BiO6Sr2Ta in P4/mmm; PBE; density of states within about 0.2 eV of the Fermi level 0.096 states/eV per atom
tetragonal CaTiO3 in I4/mcm; SevenNet-l3i5 (machine-learned potential); energy relative to the Cmcm structure 7.23 meV/atom
O6PtSr2Te in I4/m, -1.5% equibiaxial strain in (100); PBE; lattice constant c 8.245 Å; density 7.201 g/cm³; mean distance to the nearest neighbour 2.170 Å; shortest distance from Pt to its first shell of neighbours 2.059 Å; longest distance from Pt to its first shell of neighbours 2.070 Å; strain normal to the (100) plane 1.662 %
GeO4Ti in F-43m, at a pressure of 6 GPa; rSCAN; volume 21.6 Å³ per atom